- low-density a-InGaZnO<sub>4</sub> (ρ = 4.75 g/cm³), O vacancy (charge +1; the missing O was bonded to 1 In and 2 Ga; nearest metals In at 1.8 Å, Ga at 1.8 Å, Ga at 2.8 Å, Ga at 3.2 Å and Zn at 3.6 Å): HSE06 (remark: not checked against measurements; a learned potential made the glass) energy relative to the mean of the two neighbouring charge states (positive if this form is never stable) 0.33 eV
- lone chromium atom on a free-standing one-layer 1T-PtSe<sub>2</sub> membrane with one missing Se atom in the top face: RPBE on r2SCAN+rVV10 geometries (remark: not checked against measurements) barrier to pass through the sheet from where it lands (from above) 1.78 eV, barrier to pass through the sheet from where it lands (from below) 0.28 eV
- the reaction Al(C2H5)3* + CuI* → Al(C2H5)3I* + Cu* on Al-terminated θ-CuAl2(001): harmonic transition-state theory on r2SCAN+rVV10//rev-vdW-DF2 (remark: the same calculation in rev-vdW-DF2 missed its lab check on barriers; the surface itself rearranges; further bonds break past the saddle) log10 of the forward rate constant in s⁻¹ (200 °C, per site at unit coverages) 7.6, log10 of the forward rate constant in s⁻¹ (300 °C, per site at unit coverages) 8.3, log10 of the forward rate constant in s⁻¹ (400 °C, per site at unit coverages) 8.8, log10 of the backward rate constant in s⁻¹ (300 °C, per site at unit coverages) 11.2
- gas-phase reaction CHF3 → CF3 + H: PBE0-D3(BJ) bond dissociation enthalpy at 298 K 425.0 kJ/mol, reaction entropy at 298 K and 1 bar 120 J/(mol K)
- amorphous phase of In-Ga-Zn-O with 3:1:2 cation stoichiometry, O atom (bonded to 1 In, 1 Ga and 1 Zn; 2.84 Å from the defect) at an O vacancy (charge +2; the missing O was bonded to 1 In and 3 Zn; nearest metals Zn at 2.2 Å, In at 2.3 Å, Zn at 2.5 Å, Zn at 2.5 Å and Zn at 3.4 Å): r2SCAN (remark: not checked against measurements; a learned potential made the glass; without the cell's charged background, about 0.2 eV higher per unit of positive charge; with the core hole its sign may differ) initial-state O 1s binding-energy shift (relative to its element's mean in the defect-free film) 0.45 eV, initial-state O 1s binding-energy shift (relative to the same atom without the defect) 0.52 eV
- gas-phase silylation Cu(Me-amd) + Si2H6 → Cu(SiH3) + SiH3N(C(CH3)(NCH3))(CH3), Me-amd: N,N'-dimethylacetamidinate: ωB97X-D3(BJ) reaction entropy at 298 K and 1 bar -6.0 J/(mol K), zero-point contribution to the reaction enthalpy 6.2 kJ/mol
- amorphous SiOCN network in which 11% of the atoms are hydrogen (simulation cell Si<sub>40</sub>O<sub>40</sub>N<sub>18</sub>C<sub>10</sub>H<sub>14</sub>), reaction Si-N + NH3 → Si-NH2 + H-N of one molecule with one Si-N bond, at one 1.77 Å bond picked as typical, with the attacked Si bonded to 1 O and 3 N, and the leaving N to 3 Si at angles of 119° and 122° to the bond: r2SCAN+rVV10 (remark: this method missed its lab check on reaction energies; the glass is a bond-switching model) free energy of reaction (each gas at 1 bar, 25 °C) 1.79 eV, free energy of reaction (each gas at 1 bar, 400 °C) 2.42 eV, free energy of reaction (each gas at 1 bar, 900 °C) 3.21 eV
- F–Kr pair (neutral atoms, isolated), lowest electronic state found, relative to the separate atoms: scalar-relativistic ωB97M-V (remark: not checked against measurements) interaction energy (0.45 Å apart) 913.2 eV, interaction energy (0.5 Å apart) 679.5 eV, interaction energy (0.6 Å apart) 397.7 eV, interaction energy (0.7 Å apart) 236.1 eV, interaction energy (0.8 Å apart) 138.7 eV, interaction energy (0.9 Å apart) 81.96 eV